Computed values

tetragonal CoRb2CsCl5 (space group I4/mcm) was studied in HSE06 hybrid DFT, where its theoretical band gap equals 4.7 eV.

Within HSE06 hybrid DFT, monoclinic V3InBa2O11 (space group P2_1/c) is found to have a theoretical band gap of 4.6 eV.

C4H7InO5 (space group Cmcm) was studied in HSE06 hybrid DFT, where its theoretical band gap equals 6.3 eV.

tetragonal MnBaPF (space group P4/nmm) was studied in HSE06 hybrid DFT, where its theoretical band gap equals 1.9 eV.

Within r2SCAN meta-GGA, GdC6N9 (space group Cmcm) is found to have a theoretical band gap of 3.7 eV.

Within HSE06 hybrid DFT, orthorhombic Pd3Ta2Se8 (space group Pbam) is found to have a theoretical band gap of 1.2 eV.

tetragonal ordered YAu2In0.5Ga1.5 (space group P-4m2) was studied in r2SCAN meta-GGA, where its theoretical band gap equals 0.0 eV.

Within HSE06 hybrid DFT, K2BrCl8 (space group P-1) is found to have a theoretical band gap of 0.9 eV.

hexagonal Ir3Sr5O12 (space group P-62m) was studied in HSE06 hybrid DFT, where its theoretical band gap equals 0.0 eV.

Within HSE06 hybrid DFT, trigonal GaCaSiH (space group P3m1) is found to have a theoretical band gap of 0.8 eV.

Er2B2O5Cl2 (space group Pbam) was studied in HSE06 hybrid DFT (remark: 4f levels left out), where its theoretical band gap equals 6.6 eV.

Within HSE06 hybrid DFT, orthorhombic Fe4O3F5 (space group Cmcm) is found to have a theoretical band gap of 1.6 eV.

Within HSE06 hybrid DFT, monoclinic Rb2Ge3Br8 (space group C2/m) is found to have a theoretical band gap of 3.4 eV.

Within r2SCAN meta-GGA, triclinic ordered Mg1.75Zn0.25In3 (space group P-1) is found to have a theoretical band gap of 0.0 eV.

Within HSE06 hybrid DFT, tetragonal Bi2Ni4Ti3Sb2 (space group I-42m) is found to have a theoretical band gap of 0.7 eV.

monoclinic C8H5CrNO3 (space group P2_1/c) was studied in HSE06 hybrid DFT, where its theoretical band gap equals 3.9 eV.

Within HSE06 hybrid DFT, monoclinic AgRb2F6 (space group C2/m) is found to have a theoretical band gap of 2.2 eV.

HfSe (space group Pnma) was studied in HSE06 hybrid DFT, where its theoretical band gap equals 0.0 eV.

Within HSE06 hybrid DFT, ThCr2Si2-type Co2SrSi2 (space group I4/mmm) is found to have a theoretical band gap of 0.0 eV.

triclinic Rh2Ni7Fe (space group P-1) was studied in HSE06 hybrid DFT, where its theoretical band gap equals 0.0 eV.

Within r²SCAN+rVV10, triclinic C12H8F2N2O2 (space group P-1) is found to have a theoretical band gap of 2.3 eV.

orthorhombic VEu2SbO7 (space group Ima2) was studied in r2SCAN meta-GGA, where its theoretical band gap equals 0.0 eV.

cubic InLi5Br8 (space group F-43m) was studied in HSE06 hybrid DFT, where its theoretical band gap equals 2.7 eV.

orthorhombic ordered In0.2Al0.8Sb (space group Imm2) was studied in HSE06 hybrid DFT, where its theoretical band gap equals 1.6 eV.

Within HSE06 hybrid DFT, monoclinic PaBeSrN3 (space group P2_1/m) is found to have a theoretical band gap of 3.1 eV.

tetragonal Ba5B4TeO14 (space group P4/mnc) was studied in r2SCAN meta-GGA, where its theoretical band gap equals 3.5 eV.

hexagonal AcTeF (space group P6_3/mmc) was studied in HSE06 hybrid DFT, where its theoretical band gap equals 2.1 eV.

Within r2SCAN meta-GGA, NbPdSn (space group P63/mmc) is found to have a theoretical band gap of 0.0 eV.

Within HSE06 hybrid DFT, monoclinic CrRb2F8 (space group C2/m) is found to have a theoretical band gap of 2.2 eV.

trigonal In2Se (indium(I) selenide) (space group P-3m1) was studied in HSE06 hybrid DFT, where its theoretical band gap equals 0.0 eV.

Within r²SCAN+U, GaHfMoO6 (space group P42nm) is found to have a theoretical band gap of 2.0 eV.

orthorhombic C3H8MnN2O6 (space group Pna2_1) was studied in r²SCAN+U+rVV10, where its theoretical band gap equals 3.8 eV.